Compound & Space group & Case & Functional & Remark & Result \\
\hline
GB diffusion of Pt in the Σ5 (310)[001] symmetric tilt GB of fcc Rh & - & - & PBEsol & the same calculation in r2SCAN missed its lab check & energy of the substitutional Pt above the most stable state of Pt there 0.00 eV; energy of the pair of substitutional Pt and a vacancy on Rh sites above the most stable state of Pt there 1.35 eV; energy of the Pt interstitial or interstitialcy above the most stable state of Pt there 1.15 eV \\
α-alumina & R$\bar{3}$c & Al-site Pt, net spin 1 μB at charge 0 and 2 μB at charge -1 & HISS & this method missed its lab check & transition level above valence band (0/-1) 5.31 eV; transition level below conduction band (0/-1) 4.13 eV \\
alpha-quartz germanium dioxide & P3$_1$21 & Ge-site Y, charge +2, spin 3/2, about C1 symmetry, nucleus: O with 1 Ge at 1.71 Å and 1 Y at 1.98 Å, 2.96 Å from the atom with the most spin & PBEsol on HSE06 geometries & a lower, rearranged state exists; a state with opposed spins is lower; the ground state is unsure & isotropic ¹⁷O hyperfine coupling a -2.62 MHz; axial ¹⁷O hyperfine coupling b (A∥ = a + 2b) -6.94 MHz; quadrupole coupling eQVzz/h of ¹⁷O -3.98 MHz; net spin on the atom (in its Voronoi cell) 0.159 electrons \\
ZB gallium arsenide & - & As-site Cl, net spin 0 μB at charge +2 and 1 μB at charge +1 & r2SCAN & one charge is never the lowest (negative U); one charge would lose its carrier to a band; such barriers missed their lab check, and real ones can be far lower & classical capture barrier from the configuration-coordinate curves (electron capture at charge +2) 0.09 eV \\
the reaction HCOOH* → HCO* + OH* on Ru(10-15) precovered with 1.8 (EtCp) per nm² & - & 1.69 nm² cell & harmonic transition-state theory on r2SCAN+rVV10//rev-vdW-DF2 & the same calculation in rev-vdW-DF2 missed its lab check on clean surfaces' barriers; an adsorbed state may be short-lived & log10 of the forward rate constant in s⁻¹ (200 °C) 7.3; log10 of the forward rate constant in s⁻¹ (300 °C) 8.4; log10 of the forward rate constant in s⁻¹ (400 °C) 9.1 \\
CuCl(110) facet & - & reaction Cu(Me2amd)* → Cu vacancy + Cu(Me2amd)(g) (Me2amd = N,N'-dimethylacetamidinate) at a top Cu atom (originally bonded to 3 Cl), 1.60 nm² cell & rev-vdW-DF2//r2SCAN+rVV10 & not checked against measurements; the whole slab distorted, so it may not be the real surface & desorption energy of the etch product 3.53 eV \\
CCHCHO(ads) → CCHCO(ads) + H(ads) on the Pt(111) surface & - & - & rev-vdW-DF2 & - & C-H distance in the transition state (breaking bond) 1.50 Å; magnitude of the transition state's imaginary frequency (rigid slab) 641 cm-1; net Bader charge on the adsorbate in the transition state -0.17 e; zero-point correction to the forward barrier -0.16 eV \\
perovskite BaTiO3 with 1 W for Ti and 1 Ba vacancy in 8 formula units & - & lowest arrangement found, stress-free, space group R3m, pseudocubic axes a ≤ b ≤ c & LDA & the same calculation in r2SCAN+rVV10 missed its lab check; the cell is polar, so this may be a frozen ferroelectric's response & soft-mode frequency along a 141 cm-1; soft-mode frequency along b 141 cm-1; soft-mode frequency along c 141 cm-1; soft-mode share of the ionic permittivity along a 0.32; soft-mode share of the ionic permittivity along b 0.32; soft-mode share of the ionic permittivity along c 0.32 \\
Ga$_2$O$_3$ in the amorphous phase & - & O atom (bonded to 3 Ga at 1.87 to 1.96 Å), defect-free, quenched sample 5 & r2SCAN & such values missed their lab check; a learned potential made the glass & quadrupole coupling C_Q of ¹⁷O 5.21 MHz; field-gradient asymmetry η 0.84 \\
[In(C$_6$H$_{18}$N$_4$)(H$_2$O)$_2$]³⁺(aq) & - & distorted octahedral, singlet, ligand bound by 4 amine N; ligand, in any protonation state: triethylenetetramine & ωB97M-V/SMD//B3LYP-D4 with no outer waters & - & lowest Wiberg bond order from In to the ligand's amine N 0.35; highest Wiberg bond order from In to the ligand's amine N 0.40; Wiberg bond order from In to water 0.28 \\
Ti2AlC & P63/mmc & Ca migration by the vacancy mechanism, on Al's site, paired with a vacancy of Al & optB86b-vdW on r2SCAN geometries & not checked against measurements; a structure wasn't relaxed in its final electronic state & solute-vacancy binding energy (positive if they attract) 0.00 eV \\
the aqueous cleavage of the Si-Si bond of SiH3-SiH3 (a cluster model of silicon) by HF & - & 1 further explicit water, etchant at 1 mol/L, direct path with no adduct & r2SCAN-D4/SMD//B3LYP-D4 & this method missed its lab check; a structure keeps a stray imaginary mode & Gibbs energy barrier at 25 °C (largest rise from the reactants or any minimum reached first) 145.3 kJ/mol; log10 of the Eyring rate per bond in s⁻¹ (25 °C, 1 mol/L of etchant) -12.7 \\
Si(001)–SiO$_2$ interface & - & Si atom (bonded to 1 H at 1.51 Å and 3 Si at 2.32 to 2.35 Å; bonded to the added H; 2.2 Å into the Si from the interface) at In on Si's site with added H (charge 0; 3.2 Å into the Si from the interface) in a stack & PBEsol ΔSCF on HSE06 geometries & atoms' shifts narrowly missed their lab check; one small model of the interface; the frozen core made Si's shifts 12% too large in test molecules & core-level Si 2p binding-energy shift (relative to the same atom without the defect) 0.29 eV; initial-state part of the Si 2p shift (relative to the same atom without the defect) 0.19 eV; final-state (screening) part of the Si 2p shift (relative to the same atom without the defect) 0.10 eV \\
bond scission in SiH$_2$CH$_3$* to give CH$_3$* and SiH$_2$* on NiSi(010) with a mixed Ni–Si termination (axis convention b < a < c) & - & - & harmonic transition-state theory on optB88-vdW//rev-vdW-DF2 & the same calculation in rev-vdW-DF2 missed its lab check on barriers; a bond is so stretched that an adsorbate may be little more than its pieces & log10 of the forward rate constant in s⁻¹ (200 °C) 3.7; log10 of the forward rate constant in s⁻¹ (300 °C) 5.3; log10 of the forward rate constant in s⁻¹ (400 °C) 6.4 \\
Si(100) slab with HBr uptake of 6.8 molecules per square nanometre, built from the bare p(2×2) surface with buckled dimers & - & 1.18 nm² cell & HSE06//r2SCAN+rVV10 & a rebuilt layer, which a real surface needn't reach; r2SCAN+rVV10 missed its lab check on level shifts & shift of the vacuum level from the unmodified surface (against the potential deep in the slab) 0.33 eV \\
α-quartz SiO2(10-10) with 7.6 vicinal silanols per nm² & - & etch step (*O)3Si(OH) + HF(g) + NH3(g) → (*O)3SiF + H2O(g) + NH3(g) (HF replacing OH, with NH3 as the proton's relay), 1.31 nm² cell & r2SCAN+rVV10 & the saddle covers only a later part of the step; charges from the smooth valence density & Bader charge of the reacting Si atom at the transition state 3.27 e; Bader charge of the reacting O atom at the transition state -1.36 e; Bader charge of the reacting F atom at the transition state -0.86 e; Bader charge of the reacting N atom at the transition state -1.26 e \\
interstitial H in amorphous In-Si oxide (In:Si = 14:1) & - & - & HISS & a learned potential made the glass; not checked against measurements; some of its traps are shallow in r2SCAN, and may ionise in a larger cell & standard deviation over sites of the transition level (+1/-1) 0.27 eV; standard deviation over sites of the transition level (+1/-1, after any downhill hop at each charge) 0.25 eV \\
B1 magnesium oxide & - & Mg-site Ag, net spin 1 μB at charge +2 and 2 μB at charge +1 & HISS & the carrier changes its orbital on the way; such barriers missed their lab check, and real ones can be far lower & classical capture barrier from the configuration-coordinate curves (hole capture at charge +1) 0.08 eV; Marcus capture barrier (hole capture at charge +1) 0.09 eV \\
wurtzite aluminum nitride & - & complex of Al-site B and N-site S, charge 0, spin 1/2, about Cs symmetry, nucleus: Al with 4 N at 1.90 to 1.97 Å, 3.24 Å from the atom with the most spin & HSE06 & this charge is never the stable one & quadrupole coupling eQVzz/h of ²⁷Al 3.17 MHz; field-gradient asymmetry η 0.61; net spin on the atom (in its Voronoi cell) 0.025 electrons; net s spin on the atom (in its PAW sphere) 0.010 electrons; net p spin on the atom (in its PAW sphere) 0.008 electrons \\
OH⁻-induced Ge–Ge cleavage of GeH$_2$(GeH$_3$)-GeH$_3$ in water (cluster model for Ge) & - & 4 further explicit waters, etchant at 1 mol/L, direct path with no adduct & LC-ωPBE-D3(BJ)/SMD//B3LYP-D4 & this method missed its lab check; the change with temperature is unreliable; ωB97M-V's barriers for Ge and SiGe are far above those from measured etch rates & log10 of the Eyring rate per bond in s⁻¹ (80 °C, 1 mol/L of etchant) -5.9 \\
Pd2Al3 & P-3m1 & free-standing 1.17 nm thick (10-10) film, 10 atomic layers, both faces Al-terminated, 300 K, current along [1-210] & r2SCAN & not checked against measurements & ballistic conductance per width (Fermi level shifted by -0.2 eV) 6.74 G₀/nm; ballistic conductance per width (Fermi level shifted by -0.1 eV) 6.60 G₀/nm; ballistic conductance per width (Fermi level shifted by +0.1 eV) 6.65 G₀/nm; ballistic conductance per width (Fermi level shifted by +0.2 eV) 7.64 G₀/nm \\
Mo(110), with half a layer of O in threefold hollows (2×1) & - & Cl atom (in Cl4Ta; bonded to Ta, and to 2 Mo of the surface) of reacted TaCl5 (split into Cl4Ta (on Mo and O) and Cl (on Mo)), coverage 0.89 per nm² & RPBE ΔSCF on r2SCAN+rVV10 geometries & not checked against measurements; other products may be lower & core-level Cl 2p3/2 binding-energy shift (relative to Cl bonded to Ta in gaseous TaCl5, a mean over 5 such atoms, after adding the adsorbate-free surface's work function) -1.97 eV \\
a shorted capacitor of polar (Pca21) ZrO2 (001) between W(110) electrodes & - & 8 cation planes thick, bcc W strained to fit the film, abrupt single-domain model, polarization counted from cubic fluorite, with 1 O removed for each outermost cation at its top interface, polarized toward the top interface & RPBE on r2SCAN+rVV10 geometries & the same calculation in HSE06 missed its lab check & electron barrier (interface that the polarization points away from) 1.21 eV; electron barrier (interface that the polarization points toward) 0.42 eV; hole barrier (interface that the polarization points away from) 2.75 eV; hole barrier (interface that the polarization points toward) 3.54 eV \\
the aqueous cleavage of the Si-Si bond of Si(SiH3)F2-SiH3 (a cluster model of silicon) by water & - & 4 further explicit waters, in pure water, an alternative to the lowest path found, associative path & ωB97M-V/SMD//B3LYP-D4 & this method missed its lab check & Gibbs energy barrier at 25 °C (largest rise from the reactants or any minimum reached first) 81.4 kJ/mol \\